Simulation summary

amorphous InGaZnO4 of low density (4.75 g/cm³), Zn atom (bonded to 4 O; to 5 O without the defect; 1.85 Å from the defect) at an O vacancy (charge 0; the missing O was bonded to 2 In, 1 Ga and 1 Zn; nearest metals Zn at 1.8 Å, Ga at 1.9 Å, In at 2.6 Å, In at 2.6 Å and Ga at 3.3 Å) by r2SCAN (remark: such values missed their lab check; a learned potential made the glass) → quadrupole coupling C_Q of ⁶⁷Zn 15.6 MHz, field-gradient asymmetry η 0.33